Calculated properties

GGA-PBE gives a neutral H interstitial in zinc-blende CdS (space group F-43m) (32-atom cell, S-rich) (remark: doubtful: it includes the strain energy of another functional's geometry) a defect formation energy of 2.01 eV.

MACE-MPA-0 (machine-learned potential) predicts that a neutral In monovacancy in Cd1 In1 O4 Sc1 (space group R3m) (28-atom cell, from the pure elements) has a defect formation energy of 7.27 eV.

DFT-LDA predicts that neutral antisite Mg on the Ti sublattice in normal spinel Mg2TiO4 (28-atom cell, from the pure elements) (remark: doubtful: it includes the strain energy of another functional's geometry) has a defect formation energy of 7.50 eV.

MACE-MPA-0+D3(BJ) (machine-learned potential) predicts that a neutral In monovacancy in Ga2 In1 P3 (space group P6_3mc) (36-atom cell, from the pure elements) has a defect formation energy of 2.57 eV.

GGA-PBEsol predicts that a neutral Ir interstitial in IrSi2 (space group Fm-3m) (48-atom cell, Si-rich) has a defect formation energy of 1.54 eV.

SevenNet-l3i5 (machine-learned potential) predicts that a neutral Cu monovacancy in cubic Cu3N (32-atom cell, Cu-rich) has a defect formation energy of 0.16 eV.

GGA-PBE gives a neutral Y monovacancy in In1 N4 Sc2 Y1 (space group R3m) (32-atom cell, from the pure elements) a defect formation energy of 7.91 eV.

DFT-LDA gives a neutral N vacancy in Ti2CN (space group R-3m) (28-atom cell, from the pure elements) (remark: doubtful: it includes the strain energy of another functional's geometry) a defect formation energy of 3.25 eV.